Computed values

Interstitial H in 2H-MoS2 (P63/mmc) (net spin 1 μB at charge 0 and 0 μB at charge -1) was studied in HISS (remark: one charge would lose its carrier to a band; such values missed their lab check), where its optical ionization energy (vertical) for electron detrapping from charge -1 equals 0.10 eV and its vertical luminescence energy for valence-band hole capture, initial defect charge -1 equals 1.23 eV.